Q: What does PET-OMat-S (machine-learned potential) give for CsRbPdGe2 [No. 187]?
A: The ΔEf is -0.11 eV per atom.

Q: What does HSE give for Hf3V2C4N [No. 160] (remark: doubtful: it includes the strain energy of another functional's geometry)?
A: The ΔEf is -0.90 eV per atom.